First-principles data

When Ti4CrMn6Fe [R-3m] is calculated with r2SCAN meta-GGA, the magnetic moment per atom is 0.80 μ_B/atom. We ran r2SCAN+U on MnTcO3 [P-1] and found that its magnetic moment per atom is 0.00 μ_B/atom.